Crystal & Symmetry & Method & Remark & E$_{form}$ [eV/atom] & lab value \\
\hline
SrIrSn & P4/nmm & GGA-PBEsol & - & -0.48 & - \\
K$_{2}$InBr$_{5}$ & C2 & optB88-vdW & doubtful: it includes the strain energy of another functional's geometry & -1.56 & - \\
Mo$_{2}$RuCu & Fm$\bar{3}$m & GGA-PBEsol & - & 0.43 & - \\
LiCN & Pmmn & r2SCAN meta-GGA & - & -0.36 & LiCN (Pnma): formation enthalpy -121 kJ/mol \\